Simulation summary

Within r2SCAN, quasi-harmonic to first order, hexagonal B2Ir3Tm (space group #191) is found to have an axial thermal expansivity (1/c)(dc/dT) at 300 K from the r2SCAN meta-GGA of 15.9 ppm/K.